Computed values

r2SCAN meta-GGA gives YIr4Ge6 [I-42m] a volume of 17.8 Å³/atom.

r²SCAN+rVV10 gives Sc2Te3 [C2/m] an effective mass m_n* for electrons 4° away from [101] of 0.33 m_e, a m_e*[010] of 0.34 m_e and an effective mass m_n* for electrons 4° away from [10−1] of 0.55 m_e.